Computed values

When SrBaZr2O6 in Pmm2 is calculated with MACE-MPA-0 (machine-learned potential), the energy of formation is -3.37 eV/atom. When SrMgF4 in R-3m is calculated with PET-MAD-S 1.6 (machine-learned potential), the energy of formation is -3.90 eV/atom. When B2 CoFe is calculated with r2SCAN+rVV10 (remark: doubtful: it includes the strain energy of another functional's geometry), the energy of formation is -0.22 eV/atom. We ran GGA-PBE on Co₄InP₁₀ in R3m and found that its energy of formation is -0.07 eV/atom. When HgGaAlTe₄ in I-4 is calculated with PET-OMAD-S (machine-learned potential), the energy of formation is -0.29 eV/atom. We ran PBE+U on BaMn₃Sn₄O₁₂ in Im-3 and found that its energy of formation is -2.17 eV/atom. When Zr₃Si₃N₈ in P31c is calculated with GGA-PBE (remark: doubtful: it includes the strain energy of another functional's geometry), the energy of formation is -1.15 eV/atom. When MgPbSSe in R3m is calculated with revPBE (remark: doubtful: it includes the strain energy of another functional's geometry), the energy of formation is -0.91 eV/atom.